Within ωB97M-V//ωB97X-D3(BJ), the reactant complex of the gas-phase ligand exchange MoOCl3 + AlI3 → MoOCl2I + AlClI2 (doublet) (remark: not checked against measurements) is found to have a ΔH_298 with respect to the isolated reactants of -93.2 kJ/mol. the MoCl5···SiCl2 reactant complex on the gas-phase insertion pathway to Mo(SiCl3)Cl4 (calculated as a doublet) was studied in ωB97M-V//ωB97X-D3(BJ) (remark: not checked against measurements), where its ΔH_298 with respect to the isolated reactants equals -44.9 kJ/mol. the product complex of the vapor-phase ligand redistribution IrF6 + Al(C2H5)3 → Ir(C2H5)F5 + Al(C2H5)2F (spin quartet) was studied in PW6B95-D3(BJ)//ωB97X-D3(BJ) (remark: not checked against measurements; strong spin-orbit coupling is left out), where its ΔH_298 with respect to the isolated reactants equals -568.4 kJ/mol. Within PBE0-D3(BJ)//ωB97X-D3(BJ), the product complex of the vapor-phase ligand redistribution TaBr5 + Al(CH3)2Cl → TaBr4Cl + Al(CH3)2Br (singlet state) (remark: not checked against measurements) is found to have a ΔH_298 with respect to the isolated reactants of -95.1 kJ/mol.